First-principles data

With r2SCAN-D4//ωB97X-D3(BJ), we obtain for gaseous Mo(OEt)⁻ (quintet, anion of: ethoxomolybdenum) an electronic energy of the septet relative to the quintet of -0.01 eV.